According to DFT (r2SCAN), intermetallic Cs4Hg2PbSn in Amm2 has a distance to the next valence band of 0.54 eV.

At the DFT (r2SCAN) level, barium yttrium protactinium oxide (Ba2YPaO6) in C2/m shows a distance to the next valence band of 0.01 eV.

At the r2SCAN+rVV10 level, Bi6SiTe10 in R-3m shows a distance to the next valence band of 0.03 eV.

At the DFT (r2SCAN) level, F2OTe in P2_1 shows a distance to the next valence band of 0.17 eV.